First-principles data

Gd2OS2 [P21/c]
functional: DFT (r2SCAN)
magnetic moment: 0.00 μB per atom

CuAlCl4 [Pna21]
functional: r2SCAN+rVV10
E_above_hull: 9 meV per atom
cohesive energy E_c: 3.63 eV/atom
density ρ: 2.74 g/cc

CeS3 (cerium sulfide) [P21/m]
functional: r2SCAN+rVV10
S–S nearest-neighbor distance: 2.05 Å
first-neighbor distance r(Ce–S): 2.78 Å

CsAuP [Cmce]
functional: r2SCAN+rVV10
conduction-band effective mass along a: 0.38 m₀
m_e* along b: 1.0 m₀
electron effective mass along [001]: 1.1 m₀